According to r2SCAN, BaGa5 (P6/mmm) has a ΔEf of -0.29 eV/atom.